Calculated properties

Formula  Symmetry  Case  Functional  Remark  E_form [eV atom⁻¹]
Hf1 Mg2 O6 Sn1  R3, #146  -  SevenNet-0 (machine-learned potential)  -  -2.66
Hf1 Mo2 S8 Zr1  Pm, #6  -  DFT-LDA  doubtful: it includes the strain energy of another functional's geometry  -1.21
Ge1 Se6 Sn2  C2/m, #12  ultrathin sheet, 1 layer  r²SCAN  doubtful: it includes the strain energy of another functional's geometry  -0.31
Cl4 Mg1 Na2  Pbam, #55  -  PET-MAD-S 1.6 (machine-learned potential)  -  -2.13
Hf3Zr2N5  Immm  -  revTPSS  doubtful: it includes the strain energy of another functional's geometry  -1.86
Ge4 Pb1 Si2 Sn1  I-4, #82  -  GGA-PBEsol  -  0.11
Cr2 Mo1 Si8 W1  P-1, #2  -  MACE-MPA-0 (machine-learned potential)  -  -0.35
Bi1 Hf1 Sb1 Sr1  R3m, #160  -  optB88-vdW  doubtful: it includes the strain energy of another functional's geometry  -0.64